With HSE06 without spin-orbit coupling, averaged at 300 K, over all directions, we obtain for Ca2BiI (space group R-3m) (carriers: holes) a mean hole mass in HSE06 without spin-orbit coupling of 0.97 mₑ.
Calculations on Be3TeSe2 (space group Cmc2_1) (carriers: holes) with HSE06 without spin-orbit coupling, averaged at 300 K, over all directions yield a mean hole mass in HSE06 without spin-orbit coupling of 0.69 mₑ.